DFT results

Task: estimate the r2SCAN result for a K-on-Al substitution in zinc-blende AlAs.
Answer: d_NN(K–As) at q = +1 2.92 Å, off-centre displacement of the K atom at charge +1 1.24 Å, d_NN(K–As) at q = 0 2.89 Å, off-centre displacement of the K atom at charge 0 1.24 Å, d_NN(K–As) at q = -1 2.79 Å and off-centre displacement of the K atom at charge -1 0.97 Å